| Crystal | System | Theory | Remark | Result |
|---|---|---|---|---|
| V_O defect in the interface region of a-ZrO2 on a-SiO2 | z = 2.7 Å into a-SiO2 (z = 0 at interface 2), bonding neighbors: 2 Si | HISS | one site in one model; a metastable level in HSE06; not converged with the cell's size; the same calculation in HSE06 missed its lab check | ε(+2/+1) − E_VBM, a-ZrO2 4.10 eV; ε(+1/0) − E_VBM, a-ZrO2 3.04 eV |
| V_O defect in the interface region of a-ZrO2 on a-Al2O3 | d = 0.0 Å from interface 1 into a-Al2O3, first shell 2 Al / 1 Zr | DFT-r2SCAN | one site in one model; the glass itself may hold the carrier; not converged with the cell's size; an unsure charge correction; a lower structure may be missing; the same calculation in HSE06 missed its lab check | ε(+2/+1) − E_VBM, a-ZrO2 3.92 eV |